Simulation summary

Crystal; Method; Remark; Solute diffusion coefficient as log₁₀ D (D in cm²/s)
Pb solute in Al at T = 110 °C; PBEsol barriers and modes in the five-frequency model; -; -14.95
Sn in Cu at 400 °C and −1.5 GPa; PBEsol barriers and modes in the five-frequency model; positive pressure is hydrostatic tension; -15.96
Tl in Cu at 237 °C and +0.5 GPa; PBEsol barriers and modes in the five-frequency model; positive pressure is hydrostatic tension; -19.34
Si in Al at 250 °C and −1.5 GPa; PBEsol barriers and modes in the five-frequency model; positive pressure is hydrostatic tension; -15.71
Ga in a dilute Ag–Ga alloy at 415 °C and −1.5 GPa; PBEsol barriers and modes in the five-frequency model; positive pressure is hydrostatic tension; -14.49
Hf in a dilute Cu–Hf alloy at 400 °C and −0.5 GPa; PBEsol barriers and modes in the five-frequency model; positive pressure is hydrostatic tension; -15.34
In in a dilute Ag–In alloy at 425 °C and +0.7 GPa; PBEsol barriers and modes in the five-frequency model; positive pressure is hydrostatic tension; -13.34
Nb in a dilute Cu–Nb alloy at 560 °C and −0.8 GPa; PBEsol barriers and modes in the five-frequency model; positive pressure is hydrostatic tension; -13.75
Sb in Ag at 290 °C and −0.2 GPa; PBEsol barriers and modes in the five-frequency model; positive pressure is hydrostatic tension; -16.10
Pb in a dilute Cu–Pb alloy at 175 °C and −1.5 GPa; PBEsol barriers and modes in the five-frequency model; positive pressure is hydrostatic tension; -21.39
Sb in Cu at 370 °C and −1.5 GPa; PBEsol barriers and modes in the five-frequency model; positive pressure is hydrostatic tension; -16.07
Ta in a dilute Cu–Ta alloy at 580 °C and −0.3 GPa; PBEsol barriers and modes in the five-frequency model; positive pressure is hydrostatic tension; -13.69
Cd in Cu at 445 °C and −0.8 GPa; PBEsol barriers and modes in the five-frequency model; positive pressure is hydrostatic tension; -15.87
Mg in a dilute Al–Mg alloy at 205 °C and +0.4 GPa; PBEsol barriers and modes in the five-frequency model; positive pressure is hydrostatic tension; -15.11
Al in a dilute Ag–Al alloy at 400 °C and −1.5 GPa; PBEsol barriers and modes in the five-frequency model; positive pressure is hydrostatic tension; -15.18
Tl in Ag at 395 °C and −1.3 GPa; PBEsol barriers and modes in the five-frequency model; positive pressure is hydrostatic tension; -14.90